crystal & symmetry & case & functional & result \\
\hline
tetragonal Fr$_2$NbSeCl$_5$ & #107 & - & DFT (PBEsol) & frequency of the lowest Γ-point optical mode (negative values denote imaginary frequencies) 33.53 cm-1; mean clamped-ion dielectric constant 3.625; polarization-averaged long-wavelength refractive index 1.904 \\
hexagonal YNi$_2$Al$_3$ & #191 & on the lattice of YPd2Al3 & MACE-MPA-0 (machine-learned potential) & frequency of the lowest Γ-point optical mode (negative values denote imaginary frequencies) 89.25 cm-1 \\
Cu2SiS3 & Cmc21 & +0.75% biaxial strain in the (010) plane & r2SCAN meta-GGA & frequency of the lowest Γ-point optical mode (negative values denote imaginary frequencies) 69.57 cm-1; mean clamped-ion dielectric constant 7.841; polarization-averaged long-wavelength refractive index 2.800 \\
trigonal ordered In$_{0.5}$Ga$_{0.5}$As$_{0.75}$Sb$_{0.25}$ & #156 & - & DFT-LDA & frequency of the lowest Γ-point optical mode (negative values denote imaginary frequencies) 29.08 cm-1 \\